DFT results

r²SCAN+U run on trigonal Ba₂AlCr₂F₁₁ in #145 finished: theoretical density = 4.55 g/cm³, energy relative to competing phases = 31 meV/atom
r²SCAN run on rhombohedral barium orthovanadate (Ba₃V₂O₈) in #166 finished: theoretical density = 5.16 g/cm³, E_coh = 6.08 eV/atom; vs experiment: density = 5.14 g/cm³ (hexagonal, 298 K)
r²SCAN+U run on rhombohedral Tl₂NiMn₂O₆ in #148 finished: theoretical density = 6.27 g/cm³, energy relative to competing phases = -14 meV/atom
r²SCAN run on monoclinic Nb₃VO₈ in #8 finished: theoretical density = 4.74 g/cm³, E_coh = 6.65 eV/atom
r²SCAN run on hexagonal ZrCoSn in #189 finished: theoretical density = 8.44 g/cm³, energy relative to competing phases = 20 meV/atom, E_coh = 5.00 eV/atom, D(E_F) = 0.22 per eV per atom
r²SCAN run on tetragonal MnGa₂ in #123 finished: theoretical density = 6.60 g/cm³, energy relative to competing phases = 19 meV/atom, E_coh = 3.13 eV/atom, D(E_F) = 0.50 per eV per atom
r²SCAN run on cubic Co₃SnB in #221 finished: theoretical density = 8.87 g/cm³, energy relative to competing phases = 136 meV/atom, E_coh = 4.71 eV/atom, D(E_F) = 0.39 per eV per atom
r²SCAN+U+rVV10 run on orthorhombic VWO₄ in #60 finished: theoretical density = 7.84 g/cm³, energy relative to competing phases = 47 meV/atom, D(E_F) = 0.06 per eV per atom
revTPSS run on Mn3Pd5 in Cmmm finished: theoretical density = 10.14 g/cm³, D(E_F) = 0.47 per eV per atom
r²SCAN run on orthorhombic Mg₂GeSiN₄ in #31 finished: theoretical density = 3.83 g/cm³, energy relative to competing phases = 55 meV/atom, E_coh = 4.89 eV/atom
r²SCAN run on Rb2Sr(CO3)2 in R-3m finished: theoretical density = 3.61 g/cm³, energy relative to competing phases = 5 meV/atom, E_coh = 5.38 eV/atom
r²SCAN run on Al4C2SeS in I-4 finished: theoretical density = 3.19 g/cm³, energy relative to competing phases = 8 meV/atom, E_coh = 5.02 eV/atom